Simulation summary

Compound	Space group	System	Method	Remark	Specific surface energy [J/m2]
RbKPdP2	Cmcm	(100) surface	r2SCAN+rVV10	-	0.5
NaSnN	R3m, rhombohedral	(11-20) surface	r2SCAN+rVV10	-	1.0
orthorhombic Ca2Si	-	(210) surface	r2SCAN	-	0.8
Mg2AlSbN4	I-4	(112) surface	r2SCAN	may be polar	2.4
TlTmS2	R-3m, rhombohedral	(0001) surface, another cut	r2SCAN+rVV10	may be polar	0.9
MgVN2	P2/c, monoclinic	(10-1) surface	r2SCAN	-	1.1
Fe8Co7Ni	R3m, rhombohedral	(02-21) surface	r2SCAN	-	2.8
NaSnP	P6_3mc, hexagonal	(0001) surface	r2SCAN+rVV10	-	0.5
TiTa4N6	P6_322, hexagonal	(20-23) surface	PBEsol	-	2.6
Mo2P	P2_1/m, monoclinic	(011) surface	r2SCAN	-	2.1
SrPtH3	C2/c, monoclinic	(001) surface	r2SCAN+rVV10	-	0.5
ZnGaGeN3	Pna2_1, orthorhombic	(310) surface	r2SCAN	may be polar	1.8
Pd6ThO8	Fm-3m	(111) surface	r2SCAN	may be polar	1.1
ZnIn4ON4	Cmc2_1, orthorhombic	(010) surface	r2SCAN+rVV10	-	1.5
InBr	Cmcm, orthorhombic	(111) surface	r2SCAN	-	0.1
Zr8O15	P1, triclinic	(001) surface	r2SCAN	may be polar	1.2
stannite-type Cu2ZnSiS4	-	(103) surface	r2SCAN	-	0.6
Sc3C4	P4/m, tetragonal	(110) surface	r2SCAN	-	1.4
LuHfPt2Sn2	I-42d	(100) surface	r2SCAN	-	1.6
MgGaAlO4	Imma, orthorhombic	(130) surface	r2SCAN	-	1.6
ZnInF3	P63/mmc	(11-23) surface	r2SCAN	perhaps lowered by a distortion	0.3
KMgPO4	P2_1, monoclinic	(10-1) surface	r2SCAN	-	0.6
CdZnAsP	P2_12_12_1, orthorhombic	(100) surface	r2SCAN	-	0.6
Cs2Te2S	Pnma, orthorhombic	(210) surface	r2SCAN+rVV10	-	0.3
TlGeTe2	I4/mcm	(101) surface	r2SCAN+rVV10	perhaps lowered by a distortion	0.3
Ti2WRe5	R-3m, rhombohedral	(10-10) surface	r2SCAN	-	3.5
Na6LaBi3	R-3m, rhombohedral	(0001) surface	r2SCAN	may be polar	0.4
Bi12O17(CO3)	R3, rhombohedral	(3-1-21) surface	r2SCAN	-	0.6
CoNiPt	Ama2, orthorhombic	(113) surface	r2SCAN	-	2.1
Hf2Zr2Os2PdPtSb4	C2, monoclinic	(130) surface	r2SCAN	may be polar	1.8
cubic SrHfO3	Pm-3m	(310) surface	r2SCAN	-	1.5
Ti2InP	P6_3/mmc, hexagonal	(10-12) surface	r2SCAN	-	1.4